Task: estimate the r2SCAN meta-GGA result for copper substituting for cobalt (Cu_Co) in VCo2Pt (P4/mmm) (1/16 substitution) (remark: doubtful).
Answer: substitution energy 0.42 eV

Q: What does r2SCAN+rVV10+SOC give for cadmium substituting for indium (Cd_In) (next to 2 As and 2 Sb) in In3GaAs3Sb (Pm) (1/12 substitution) (remark: doubtful: it includes the strain energy of another functional's geometry)?
A: The substitution energy is 0.68 eV.

Task: estimate the r2SCAN meta-GGA result for zinc substituting for platinum (Zn_Pt) in Hf2MoPt (Fm-3m) (1/8 substitution).
Answer: substitution energy 2.11 eV

Q: What does SevenNet-0 (machine-learned potential) give for cadmium substituting for indium (Cd_In) in Y3InO (Pm-3m) (1/8 substitution)?
A: The substitution energy is 0.76 eV.

Task: estimate the MACE-MPA-0+D3(BJ) (machine-learned potential) result for indium substituting for silicon (In_Si) in MgSiO3 post-perovskite (1/12 substitution).
Answer: substitution energy 5.00 eV

Q: What does SOGGA give for zinc substituting for indium (Zn_In) in InAl2C (P63/mmc) (1/8 substitution) (remark: doubtful: it includes the strain energy of another functional's geometry)?
A: The substitution energy is 0.29 eV.

Q: What does DFT (PBEsol) give for zirconium substituting for aluminum (Zr_Al) in B8 AlAs (1/18 substitution)?
A: The substitution energy is -1.30 eV.

Q: What does HSE06 hybrid DFT give for zinc substituting for silver (Zn_Ag) (site 4 of 4) in Ag4HgGe2S7 (Cc) (1/8 substitution) (remark: doubtful: it includes the strain energy of another functional's geometry)?
A: The substitution energy is 0.05 eV.